Simulation summary

[DFT-r2SCAN] Ba2InSi3 (Cm): density of states within about 0.2 eV of the Fermi level = 0.293 states/eV per atom